| formula | space group | functional | remark | adsorption energy of S by HSE06 [eV] | adsorption energy of H less that of S by HSE06 [eV] |
|---|---|---|---|---|---|
| PtIn (0001) | P6/mmm, hexagonal | the study of adsorption in HSE06 (starting from r2SCAN's structures) | on one of two sides that nearly tie | -0.59 | -0.05 |